Simulation summary

formula  symmetry  case  theory  d_min(Sb–X) in bulk, X = any neighboring atom, charge state +1 [angstrom]  Löwdin partial charge of Sb in the bulk for the +1 charge state [e]
Si  Fd-3m  Sb_Si at the vacancy-type Frank partial, Burgers vector 1/3⟨111⟩, line along ⟨110⟩, fault plane (111), core structure: 5/7 ring, with every atom fourfold, one defect per 15.4 Å of line  DFT-r2SCAN  2.56  0.34